When Cu₂HgTiSe₂Te₂ [Fmm2] is calculated with DFT (PBEsol), the lowest Γ-point phonon frequency excluding acoustic modes (imaginary reported as negative) is 26.59 1/cm.

When RbAgCaH₄ [I4mm] is calculated with BLYP, the lowest Γ-point phonon frequency excluding acoustic modes (imaginary reported as negative) is -496.9 1/cm.

We ran MACE-MPA-0 (machine-learned potential) on V₂Fe [Cmcm] (same cell size and shape as Ti₂Fe) and found that its lowest Γ-point phonon frequency excluding acoustic modes (imaginary reported as negative) is 115.1 1/cm.

We ran DFT (PBEsol) on YGa₂Si₂ [C2/m] and found that its lowest Γ-point phonon frequency excluding acoustic modes (imaginary reported as negative) is 53.36 1/cm.

When Si₃Ge₂Sn [Imm2] is calculated with DFT (r2SCAN), the lowest Γ-point phonon frequency excluding acoustic modes (imaginary reported as negative) is 77.40 1/cm.

When CdHg₃ZnS₅ [R3m] (P = 1.5 GPa) is calculated with DFT (PBEsol), the lowest Γ-point phonon frequency excluding acoustic modes (imaginary reported as negative) is 18.81 1/cm.

When InGa₃PAs₃ [Amm2] is calculated with DFT (r2SCAN), the lowest Γ-point phonon frequency excluding acoustic modes (imaginary reported as negative) is 48.53 1/cm, the direction-averaged lattice contribution to the thermal conductivity at 300 K is 19.83 W/mK and the average κL at 300 K (isotopically pure) is 20.03 W/mK.

When Cu2NiZrO4 [P2/m] is calculated with DFT (PBEsol), the lowest Γ-point phonon frequency excluding acoustic modes (imaginary reported as negative) is 40.36 1/cm.

When IrPd₃ [Pm-3m] is calculated with vdW-DF-cx, the lowest Γ-point phonon frequency excluding acoustic modes (imaginary reported as negative) is 145.7 1/cm.

We ran DFT (r2SCAN) on InGa₃AlN₅ [R3m] and found that its lowest Γ-point phonon frequency excluding acoustic modes (imaginary reported as negative) is 71.62 1/cm, its direction-averaged lattice contribution to the thermal conductivity at 300 K is 68.90 W/mK, its κL perpendicular to c at 300 K is 86.75 W/mK and its average κL at 300 K (isotopically pure) is 74.53 W/mK.

When C11b Cr₂Al [I4/mmm] (under uniaxial strain of +2% in the [100] direction) is calculated with HSE12, the lowest Γ-point phonon frequency excluding acoustic modes (imaginary reported as negative) is 262.9 1/cm.

We ran DFT (PBEsol) on PbCd₄Se₅ [Imm2] (+5.4% shear, axes [100] and [010]) and found that its lowest Γ-point phonon frequency excluding acoustic modes (imaginary reported as negative) is 16.53 1/cm.

We ran DFT (PBEsol) on YP₅ [P2₁/m] (under uniaxial strain of +1.6% in the [010] direction) and found that its lowest Γ-point phonon frequency excluding acoustic modes (imaginary reported as negative) is 103.8 1/cm.

We ran hybrid DFT (HSE06) on PtB [P6₃/mmc] and found that its lowest Γ-point phonon frequency excluding acoustic modes (imaginary reported as negative) is 99.87 1/cm.

When NbOs3 [Pm-3m] is calculated with DFT (r2SCAN), the lowest Γ-point phonon frequency excluding acoustic modes (imaginary reported as negative) is 121.2 1/cm.

When B₂NP [Pmn2₁] is calculated with DFT (PBEsol), the lowest Γ-point phonon frequency excluding acoustic modes (imaginary reported as negative) is 212.6 1/cm.

We ran DFT (PBEsol) on Rb₂BiSbO₄ [C2] ([100] axis strained by +3%, remaining dimensions unchanged) and found that its lowest Γ-point phonon frequency excluding acoustic modes (imaginary reported as negative) is 52.67 1/cm, its mean clamped-ion dielectric constant is 3.850 and its long-wavelength index of refraction (isotropic average) is 1.962.

When BeCdSe2 [P-4m2] (on the lattice of BeZnSe2) is calculated with DFT (r2SCAN), the lowest Γ-point phonon frequency excluding acoustic modes (imaginary reported as negative) is 69.38 1/cm, the mean clamped-ion dielectric constant is 6.213, the long-wavelength index of refraction (isotropic average) is 2.493 and the birefringence (ne − no) is 0.030.

We ran PET-MAD-S 1.6 (machine-learned potential) on Cr₂Co [Fd-3m] and found that its lowest Γ-point phonon frequency excluding acoustic modes (imaginary reported as negative) is 144.4 1/cm.

We ran DFT (PBEsol) on MoSiGe [P3₂12] (biaxial ε∥ = +0.75%, (0001) plane) and found that its lowest Γ-point phonon frequency excluding acoustic modes (imaginary reported as negative) is 147.7 1/cm.

We ran DFT (r2SCAN) on Ba₂LaRuO₆ [P-1] (P = 4 GPa) (remark: not the ground state) and found that its lowest Γ-point phonon frequency excluding acoustic modes (imaginary reported as negative) is 51.47 1/cm.

When In3P2 [R-3m] (on the lattice of In3As2) is calculated with PET-OMAD-S (machine-learned potential), the lowest Γ-point phonon frequency excluding acoustic modes (imaginary reported as negative) is 42.55 1/cm.

We ran PET-OMat-S (machine-learned potential) on BaFeRhP₂ [I-4m2] (under uniaxial strain of +0.5% in the [001] direction) and found that its lowest Γ-point phonon frequency excluding acoustic modes (imaginary reported as negative) is 82.10 1/cm.

When In3AlAs3Sb [Pm] is calculated with PET-MAD-S 1.6 (machine-learned potential), the lowest Γ-point phonon frequency excluding acoustic modes (imaginary reported as negative) is 36.13 1/cm.